DFT results

Ru2AgNiAl4 (P4mm) by DFT-r2SCAN => volume 13.6 Å³/atom
VSnS3Se (Pm), on the lattice of TaSnS3Se by DFT (LDA) => density of states within about 0.2 eV of the Fermi energy 0.477 states/eV per atom, spin polarisation in the vicinity of the Fermi level 52.03 %, largest on-site spin moment 0.737 μB
tetragonal Al4GaP5 (I-4, no. 82) by DFT-r2SCAN => calculated bandgap energy 1.92 eV
rhombohedral CoMn3V2 (R-3m, no. 166) by SevenNet-0 (machine-learned potential) (remark: without LO-TO splitting) => maximum zone-center phonon frequency (no LO-TO splitting) 449 1/cm
RuAg2O2F4 (C2/m), -2% biaxial strain in the (010) plane by PET-OMat-S (machine-learned potential) (remark: doubtful: it relaxed to a cell whose proportions differ from the given one's by over 8%) => volume 18.2 Å³/atom
hexagonal arsenic monosulfide (AsS) (P6_3mc, no. 186) by HSE06+D3(BJ) => average vF 4.535 10⁵ m/s
orthorhombic Hf3In5 (Pmmm, no. 47) by DFT-r2SCAN => E_form -0.22 eV atom⁻¹
orthorhombic Se3Sn2Sr (Immm, no. 71), +2.4% uniaxial strain along [010], other dimensions held by DFT-HSE06 => mean nearest-neighbour distance 3.046 Å, shortest Se–neighbor distance in the first coordination shell 3.028 Å, maximum first-shell bond length around selenium 3.125 Å